DFT results

Crystal & Space group & Case & Method & Bulk modulus [GPa] & expt. \\
\hline
Mo5TaTi & Fmm2, no. 42 & - & MACE-MPA-0 (machine-learned potential) & 256 & - \\
Ir2FeMo & P4/mmm, no. 123 & - & r2SCAN meta-GGA & 340 & - \\
Y3Se4 & R-3m, no. 166 & - & r2SCAN+rVV10 & 38 & - \\
L12-ordered Cu3Ag & - & - & HSE12s & 104 & - \\
La2ScLuO6 & Pm & - & MACE-MPA-0 (machine-learned potential) & 85 & - \\
Ar & R-3m, no. 166 & - & PET-OMAD-S+D3(BJ) (machine-learned potential) & 2 & Ar (fcc, Fm-3m): bulk modulus 2.7 GPa \\
IrTa2O6 & P-3m1, no. 164 & same cell size and shape as Ru2IrO6 & SevenNet-l3i5 (machine-learned potential) & 353 & - \\
SnAuBa & Pmmm, no. 47 & - & PET-OMat-S (machine-learned potential) & 40 & - \\